Computed values

Crystal; System; Method; Remark; Result
Mo(acac)3(ad) → Mo(acac)2(ad) + acac(ad) at the molybdenum (110) surface; acac: acetylacetonate; r2SCAN+rVV10//rev-vdW-DF2; "the same calculation in rev-vdW-DF2 missed its lab check; the barrier may be too low, as DFT didn't follow the whole path; an earlier saddle may be higher"; "activation barrier from the adsorbed reactant 1.27 eV; energy of the transition state relative to the gas-phase reactant -6.01 eV"
B replacing Si at the (101) twin boundary of C54-type TiSi₂; 1.24 solute atoms per square nanometre, a-axis shortest, c-axis longest; RPBE; not checked against measurements; segregation energy from the same sort of site in bulk TiSi2 (negative if bound) (most stable site) -0.67 eV
baddeleyite-type HfO₂; point defect v_Hf, spin magnetic moments of 0 and 1 μB in charge states -2 and -3, respectively, metastable in charge state -2; HSE; one charge is never the lowest (negative U); "mass-weighted displacement ΔQ between the charge states (-2/-3) 6.40 amu^½ Å; largest displacement of an atom between the charge states (-2/-3) 0.94 Å"
electron-induced dipolar dissociation of gaseous PO₂H into O⁻ and P(O)H⁺; -; CCSD(T)//ωB97X-D3(BJ); not checked against measurements; thermochemical threshold energy at 0 K 14.71 eV
O at an interstitial site in amorphous In-Zn oxide (In:Zn = 1:5 at. ratio); at the position where it settles into a peroxide moiety at charge 0, one O threefold coordinated by Zn at 1.99, 2.01 and 2.30 Å, the other twofold at 1.96 and 2.05 Å; HSE06 (relaxed in HSE06); "a learned potential made the glass; not checked against measurements, and a related check on crystals missed; the RPA puts such levels lower in energy; one site in one model"; transition level below conduction band (0/-2) 0.37 eV
gas-phase fragmentation of the SiH₃O⁻ anion to Si(O)H₂⁻ and atomic hydrogen; parent molecule: siloxy radical; ωB97M-V//ωB97X-D3(BJ); not checked against measurements; dissociation energy at 0 K 3.71 eV
boron-doped wurtzite Al₀.₆₇Sc₀.₃₃N (8.33% of cation sites); (0001)-oriented film at +1% biaxial strain, single Al₂₈Sc₁₆B₄N₄₈ special quasirandom structure, monodomain; GGA-PBEsol; not checked against measurements; "elastic constant C11 280 GPa; elastic constant C12 143 GPa; elastic constant C13 122 GPa; elastic constant C33 155 GPa; elastic constant C44 101 GPa"
the gas-phase reaction Nb(NH2)5 → Nb(NH2)4 + NH2; -; ωB97M-V//PBE0-D3(BJ); not checked against measurements; "bond dissociation enthalpy at 298 K 265.7 kJ/mol; Gibbs energy of reaction at 298 K and 1 bar 217 kJ/mol; Gibbs energy of reaction at 500 K and 1 bar 184 kJ/mol; Gibbs energy of reaction at 700 K and 1 bar 152 kJ/mol"
Nd-substituted Pbca HfO₂ (antipolar orthorhombic), Nd/(all cations) = 6.25%, compensating O vacancy site fraction = 1.56%; zero stress, one Hf₃₀Nd₂O₆₃ special quasirandom structure (SQS); HSE06 on r2SCAN+rVV10 geometries; "not checked against measurements; 4f levels left out"; calculated band gap (counting any defect levels) 5.7 eV
alpha-N₄Si₃; point defect B_Si, at the 6c position, 4 × N at ⟨d⟩ = 1.73 Å; r²SCAN; this charge state isn't settled; Bader charge of the B atom (defect charge +1) 2.28 e
fluorinated β-Ga₂O₃(010), θ(F) = 11.6 nm⁻²; reaction Ga* + 3 F* + 2 Zn(C2H5)2(g) → Ga vacancy + GaF(C2H5)2(g) + 2 ZnF(C2H5)(g) at a top Ga atom (originally bonded to 3 F and 2 O), surface unit cell of 1.37 nm²; RPBE//r2SCAN+rVV10; "r2SCAN+rVV10 missed its lab check on which materials etch; the surface is metastable, as it has a lower form"; overall reaction energy per atom removed 1.34 eV
perovskite SrTiO3 with 4 Ba for Sr in 8 formula units; one quasi-random cell, (001) film clamped to the lattice of SrVO3, space group P42mc, pseudocubic axes a ≤ b; DFT-LDA; "the same calculation in PBEsol on the r2SCAN+rVV10 structure missed its lab check; for one orientation of the dopants"; "optical permittivity along a 6.16; optical permittivity along b 6.16; optical permittivity along c 5.26"
amorphous InGaZnO4 (cooled at 270 K/ps); "Zn atom (bonded to 3 O; to 4 O without the defect; 2.54 Å from the defect) at an O vacancy holding one H (charge +1; as H on metal; the missing O was bonded to 1 In, 1 Ga and 2 Zn; nearest metals Ga at 1.9 Å, Zn at 2.4 Å, Zn at 2.5 Å, In at 2.8 Å and Ga at 3.3 Å)"; HSE06 on r2SCAN geometries; "such values missed their lab check; a learned potential made the glass"; quadrupole coupling C_Q of ⁶⁷Zn 56.5 MHz
[NbO(O₂)(OH)₂(H₂O)₂]⁻(aq); "distorted pentagonal bipyramidal, singlet, ligand bound by 2 O; ligand, in any protonation state: peroxide"; B3LYP-D4/C-PCM with no outer waters; -; "O-H bond length of the most positive H 0.972 Å; zero-point energy 215.0 kJ/mol; coordination number of Nb 7"
a 3-layer stack of WS2 in AbA BcB AbA stacking; sites lettered from the bottom, anions in capitals; rev-vdW-DF2; not checked against measurements; "lattice constant (fixed at the lone layer's) 3.170 Å; interlayer binding energy (per interface) 22.44 meV/Å²; electrostatic potential step (vacuum above minus below) 0.0 mV; out-of-plane 2D polarization (positive upward) 0.000 pC/m"
single fluorine solute atom on a substitutional site 2.2 Å below the (110) surface of tungsten; -; rev-vdW-DF2; -; "height of F above the clean surface's top atoms -1.58 Å; displacement of F from the lattice site 0.59 Å; distance from F to the nearest W 2.16 Å; Bader charge of F -0.76 e; largest displacement of a host atom 0.14 Å"
gaseous Hacac; name: acetylacetone (enol); B2GP-PLYP-D3(BJ)//ωB97X-D3(BJ); "more diffuse functions might bind the anion more; the ion is at best metastable; a dipole-bound anion wouldn't show in this basis"; adiabatic electron affinity -0.22 eV
4H-CSi; point defect Sn_C, 4H, C(h) site, neutral defects at 1×10²⁰ cm⁻³, directionally averaged; HSE06 (partly with r2SCAN force constants) + T-matrix and Boltzmann transport; "the same calculation in r2SCAN missed its lab check; from a small supercell, whose images affect the defect strongly"; "lattice thermal conductivity at 300 K (with only the defect's mass change) 164 W/(m K); lattice thermal conductivity at 300 K (with only the defect's force-constant change) 284 W/(m K)"
gas-phase reaction Al(NiPr2)3 → AlH(NiPr2)2 + iPrN=CMe2; -; PBE0-D3(BJ); not checked against measurements; "activation enthalpy at 298 K (one step) 133.1 kJ/mol; activation entropy at 298 K and 1 bar (one step) -14 J/(mol K)"
amorphous TiO₂ film surface with an areal OH density of 4.1/nm²; reaction O-H* + Mo(MeCp)(CO)2(NO) → O-Mo(CO)2(NO)* + MeCpH (Mo(MeCp)(CO)2(NO) = dicarbonyl(methylcyclopentadienyl)(nitrosyl)molybdenum), cell footprint 1.46 nm², gas pressure set to 10 Pa; transition-state theory on rev-vdW-DF2//r2SCAN+rVV10; "not checked against measurements; one patch of a glass that a learned potential made"; "Arrhenius activation energy of desorption of the gaseous product (250 °C) 0.92 eV; log10 of the rate constant of desorption of the gaseous product in s⁻¹ (250 °C) 8.5"
CH₃OH* → CH₃O* + H* on the Al-terminated θ-CuAl₂(001) surface; -; harmonic transition-state theory on r2SCAN+rVV10//rev-vdW-DF2; the same calculation in rev-vdW-DF2 missed its lab check on barriers; "log10 of the forward rate constant in s⁻¹ (200 °C) 10.9; log10 of the forward rate constant in s⁻¹ (300 °C) 11.3; log10 of the forward rate constant in s⁻¹ (400 °C) 11.5; log10 of the backward rate constant in s⁻¹ (300 °C, per site at unit coverages) 1.0; log10 of the reaction probability per collision from the gas (300 °C) 0.0"
dissociative electron ionisation of isolated GeCl₃(NH₂) (products: GeCl₃, NH₂⁺, 2 e⁻); -; B2GP-PLYP-D3(BJ)//ωB97X-D3(BJ); not checked against measurements; thermochemical threshold energy at 0 K 14.63 eV
wurtzite AlN; point defect N_Al, charge -2, spin 1, about Cs symmetry, nucleus: Al with 4 N at 1.86 to 1.92 Å, 2.89 Å from the atom with the most spin; PBEsol on HSE06 geometries; the isotropic part lacks core polarization; "isotropic ²⁷Al hyperfine coupling a 38.0 MHz; axial ²⁷Al hyperfine coupling b (A∥ = a + 2b) 3.56 MHz"
non-centrosymmetric orthorhombic HfO₂ (Pca2_1) with a cation-site Al fraction of 12.5%, a compensating O-site vacancy fraction of 3.12% and the dopants filling neighbouring cation sheets one at a time perpendicular to the a direction; Hf₂₈Al₄O₆₂ supercell, zero stress; DFT-LDA; -; "mean static permittivity (at fixed strain) 25.6; static permittivity along the long axis a (at fixed strain) 19.4; static permittivity along b (at fixed strain) 24.7; static permittivity along the polar axis c (at fixed strain) 32.5"